DFT results

Within r²SCAN + transition-state theory, an O vacancy in amorphous InGaZnO4 of low density (4.75 g/cm³) (168-atom sample no. 2) (remark: a learned potential made the glass; not checked against measurements) is found to have a log D (base 10, D in cm²/s) for the +2 charge state at 100 °C of -27.0, a log D (base 10, D in cm²/s) for the +2 charge state at 200 °C of -21.5, a log D (base 10, D in cm²/s) for the +2 charge state at 300 °C of -18.0 and a log D (base 10, D in cm²/s) for the +2 charge state at 400 °C of -15.4.